At the r²SCAN ΔSCF on r²SCAN+rVV10 geometries level, a surface O atom (bonded to H and 2 Zn; donating an H bond to O; 0.1 Å above the adsorbate-free surface's top heavy atom) beside the adsorbed product of the step O-H* + Ga(NMe2)3 → O-Ga(NMe2)2* + HNMe2 on hydroxylated wurtzite ZnO(0001) with a bridging OH density of 5.6 × 10¹⁴ cm⁻² (adsorbate coverage of 0.92 per nm²) (remark: its lab check passed, but had no case like this; the slab has an unscreened polarization field; the slab's own field lowers the top's lines by roughly 0.2 eV against the substrate's; the product may have lower forms; less sure, as electrons probably drifted into a level that the hole pulls down) shows a binding energy Eb of the oxygen 1s level with respect to the vacuum level of the surface without adsorbates (calibrated to one measured line) of 533.51 eV and an O 1s chemical shift referenced to the substrate's own O 1s line of 0.23 eV.